DFT results

[Ga(C6H4O2)(H2O)4]+ in aqueous media, octahedral, singlet, ligand bound by 2 phenolic O; ligand, in any protonation state: catecholate by ωB97M-V/SMD//B3LYP-D4 with no outer waters => Wiberg bond order from Ga to the ligand's phenolic O 0.54, minimum Ga–water Wiberg bond order 0.33, highest WBI among the Ga–H2O bonds 0.37